Q: What does r2SCAN give for a neutral Y-on-Ca antisite in CaY2Al9 (R-3m) (48-atom cell)?
A: The electronic density of states near the Fermi level (within about 0.4 eV) is 0.437 states/eV per atom.

Q: What does HSE06 give for a neutral Sr vacancy in Sr3Nb4O12 (Im-3) (38-atom cell)?
A: The electronic density of states near the Fermi level (within about 0.4 eV) is 0.138 states/eV per atom.

Task: estimate the HSE06@PBE result for a sheet of orthorhombic Sb2Se3 (Pnma) (1 layer).
Answer: electron affinity (EA) 4.21 eV
Experiment gives Sb2Se3 (Pnma) an electron affinity of 4.15 eV.

Q: What does BEEF-vdW give for the (010) facet of LiPoO2Br (#11) (film 4.1 angstroms in thickness)?
A: The VBM depth below vacuum is 6.96 eV.